{"compound": "Cu3Nb2O8", "space_group": "P-1", "system": "Mo substituting for Nb, 1 in 4", "method": "SOGGA11", "remark": "not the ground state; doubtful: the moment doesn't fit the electron count, so bands are partly filled on this k-mesh", "net spin moment of the cell [μB]": 4.011, "largest spin moment on one atom [μB]": 0.575}
{"compound": "CrSeBr (chromium selenide bromide)", "space_group": "P3m1, #156", "system": "neutral Cr monovacancy (V_Cr), supercell size: 27 atoms", "method": "optB86b-vdW+U", "remark": "doubtful: the moment doesn't fit the electron count, so bands are partly filled on this k-mesh", "net spin moment of the cell [μB]": 21.37, "largest spin moment on one atom [μB]": 3.405}
{"compound": "Hf2ZrSnSe8", "space_group": "P3m1", "system": "Bi substituting for Sn, 1 in 4", "method": "mBEEF", "remark": "doubtful: the moment doesn't fit the electron count, so bands are partly filled on this k-mesh", "net spin moment of the cell [μB]": 0.556, "largest spin moment on one atom [μB]": 0.052}
{"compound": "magnesium metasilicate ilmenite", "system": "Mg-site Fe (Fe_Mg), on 1 of 8 sublattice sites", "method": "DFT-r2SCAN", "net spin moment of the cell [μB]": 4, "largest spin moment on one atom [μB]": 3.473}
{"compound": "2H-molybdenum diselenide", "system": "Mo-site Y (Y_Mo), on 1 of 8 sublattice sites", "method": "r²SCAN+D3(BJ)", "remark": "doubtful: the moment doesn't fit the electron count, so bands are partly filled on this k-mesh", "net spin moment of the cell [μB]": 2.858, "largest spin moment on one atom [μB]": 0.624}
{"compound": "W2Mo2S7Te", "space_group": "Pm, #6", "system": "Mo-site Fe (Fe_Mo) (next to 5 S and 1 Te), on 1 of 4 sublattice sites", "method": "rVV10", "net spin moment of the cell [μB]": 2, "largest spin moment on one atom [μB]": 1.794}
{"compound": "MgVO3", "space_group": "Cmcm, #63", "system": "Mg-site Na (Na_Mg), on 1 of 6 sublattice sites", "method": "DFT-PBEsol", "net spin moment of the cell [μB]": 5, "largest spin moment on one atom [μB]": 0.668}
{"compound": "Be4CoAl", "space_group": "F-43m, #216", "system": "Co-site Ni (Ni_Co), on 1 of 8 sublattice sites", "method": "DFT-r2SCAN", "net spin moment of the cell [μB]": 0.998, "largest spin moment on one atom [μB]": 0.162}
{"compound": "Hf3Zr2Se10", "system": "Zr-site vanadium in a sheet, on 1 of 4 sublattice sites", "method": "PBEsol+SOC", "remark": "doubtful: the moment doesn't fit the electron count, so bands are partly filled on this k-mesh", "net spin moment of the cell [μB]": 1.584, "largest spin moment on one atom [μB]": 1.534, "largest orbital moment on one atom, in size [μB]": 0.057}
{"compound": "stannite Cu2CdSiTe4", "space_group": "I-42m, #121", "system": "Cd-site Ta (Ta_Cd), with 20% tantalum", "method": "WC", "remark": "doubtful: the moment doesn't fit the electron count, so bands are partly filled on this k-mesh", "net spin moment of the cell [μB]": 0.500, "largest spin moment on one atom [μB]": 0.239}
{"compound": "CuWO4", "space_group": "P21/c", "system": "Ta substituting for W, 1 in 4", "method": "BEEF-vdW", "remark": "not the ground state; doubtful: the moment doesn't fit the electron count, so bands are partly filled on this k-mesh", "net spin moment of the cell [μB]": 4.168, "largest spin moment on one atom [μB]": 0.742}
{"compound": "MgInBi", "space_group": "F-43m, #216", "system": "neutral Mg self-interstitial (Mg_i), supercell size: 24 atoms", "method": "DFT-r2SCAN", "remark": "doubtful: the moment doesn't fit the electron count, so bands are partly filled on this k-mesh", "net spin moment of the cell [μB]": 0.590, "largest spin moment on one atom [μB]": 0.023}
{"compound": "InGa3P3Sb", "space_group": "P3m1, #156", "system": "Ga-site Mg (Mg_Ga) (next to 1 P and 3 Sb), on 1 of 12 sublattice sites", "method": "DFT-HSE06", "remark": "doubtful", "net spin moment of the cell [μB]": 0.000, "largest spin moment on one atom [μB]": 0.000}
{"compound": "M-YTaO4", "space_group": "C2/c", "system": "Mn substituting for Ta, 1 in 4", "method": "PBEsol+SOC", "net spin moment of the cell [μB]": 1.999, "largest spin moment on one atom [μB]": 1.651, "largest orbital moment on one atom, in size [μB]": 0.027}
{"compound": "beta-Mn3Al9Si", "system": "Mn-site Ag (Ag_Mn), on 1 of 6 sublattice sites", "method": "r²SCAN+rVV10", "remark": "doubtful: the moment doesn't fit the electron count, so bands are partly filled on this k-mesh", "net spin moment of the cell [μB]": 8.541, "largest spin moment on one atom [μB]": 2.106}
{"compound": "MgY2ZrO6", "space_group": "P21/c, #14", "system": "neutral Mg monovacancy (V_Mg), supercell size: 40 atoms", "method": "DFT-PBEsol", "net spin moment of the cell [μB]": 1.997, "largest spin moment on one atom [μB]": 0.249}
{"compound": "BaLaAgS3", "space_group": "Cmcm, #63", "system": "S-site Sb (Sb_S) (5-fold site), on 1 of 18 sublattice sites", "method": "B3PW91", "net spin moment of the cell [μB]": 1, "largest spin moment on one atom [μB]": 0.435}
{"compound": "MgZnMo2N4", "space_group": "P-3m1, #164", "system": "neutral N monovacancy (V_N) (next to 3 Mg and 3 Mo), supercell size: 32 atoms", "method": "DFT-HSE06", "net spin moment of the cell [μB]": 1, "largest spin moment on one atom [μB]": 0.280}
{"compound": "BaAgInP2", "space_group": "C2/m, #12", "system": "neutral In monovacancy (V_In), supercell size: 30 atoms", "method": "SCAN+rVV10", "net spin moment of the cell [μB]": 0.932, "largest spin moment on one atom [μB]": 0.176}
{"compound": "In3Al4P2As5", "space_group": "Cm", "system": "neutral Al vacancy (site 1 of 4), 42-atom cell", "method": "r²SCAN+D4", "remark": "doubtful: the moment doesn't fit the electron count, so bands are partly filled on this k-mesh", "net spin moment of the cell [μB]": 0.778, "largest spin moment on one atom [μB]": 0.209}
{"compound": "Lu2Si2O7", "space_group": "C2/m", "system": "Ag substituting for Si, 1 in 6", "method": "r²SCAN+D3(BJ)", "net spin moment of the cell [μB]": 1, "largest spin moment on one atom [μB]": 0.507}
{"compound": "HfO2", "space_group": "P42/nmc", "system": "W substituting for Hf, 12.5% W", "method": "DFT-r2SCAN", "net spin moment of the cell [μB]": 2, "largest spin moment on one atom [μB]": 1.100}
{"compound": "Sr2OTe", "space_group": "Cmcm", "system": "Sb substituting for Te, 1 in 8", "method": "TM", "net spin moment of the cell [μB]": 1, "largest spin moment on one atom [μB]": 0.256}
{"compound": "CsAuI4O12", "space_group": "C2, #5", "system": "neutral I monovacancy (V_I) (site 1 of 2), supercell size: 36 atoms", "method": "DFT (LDA)", "net spin moment of the cell [μB]": 1, "largest spin moment on one atom [μB]": 0.620}
{"compound": "KTlPb2Br6", "space_group": "R3", "system": "S substituting for Br (site 1 of 2), 1 in 18", "method": "DFT-PBEsol", "net spin moment of the cell [μB]": 0.996, "largest spin moment on one atom [μB]": 0.314}
{"compound": "Cs2PtH4", "space_group": "P42/mnm", "system": "Ag substituting for Pt, 1 in 4", "method": "TASK", "net spin moment of the cell [μB]": 1.002, "largest spin moment on one atom [μB]": 0.221}
{"compound": "2H β-gallium selenide", "system": "Ga-site Pt (Pt_Ga), on 1 of 16 sublattice sites", "method": "rVV10", "remark": "doubtful: the moment doesn't fit the electron count, so bands are partly filled on this k-mesh", "net spin moment of the cell [μB]": 0.778, "largest spin moment on one atom [μB]": 0.262}
{"compound": "LiLa2FeO6", "space_group": "R-3, #148", "system": "Fe-site In (In_Fe), on 1 of 4 sublattice sites", "method": "DFT-r2SCAN", "remark": "not the ground state", "net spin moment of the cell [μB]": 7, "largest spin moment on one atom [μB]": 2.477}
{"compound": "Ba3NiO4", "space_group": "R-3c, #167", "system": "O-site S (S_O) (next to 6 Ba), on 1 of 16 sublattice sites", "method": "r²SCAN+rVV10", "net spin moment of the cell [μB]": 8, "largest spin moment on one atom [μB]": 1.434}
{"compound": "Li2MnBr4", "space_group": "Cmmm, #65", "system": "Li-site Zn (Zn_Li), on 1 of 8 sublattice sites", "method": "DFT-PBEsol", "net spin moment of the cell [μB]": 19, "largest spin moment on one atom [μB]": 4.397}
{"compound": "AgVF6", "space_group": "R-3, #148", "system": "neutral F monovacancy (v_F), supercell size: 32 atoms", "method": "DFT-r2SCAN", "net spin moment of the cell [μB]": 1, "largest spin moment on one atom [μB]": 0.771}
{"compound": "MgTlF3 fluoroperovskite", "system": "neutral Tl self-interstitial (Tl_i), supercell size: 40 atoms", "method": "DFT-r2SCAN", "remark": "doubtful", "net spin moment of the cell [μB]": 0.333, "largest spin moment on one atom [μB]": 0.057}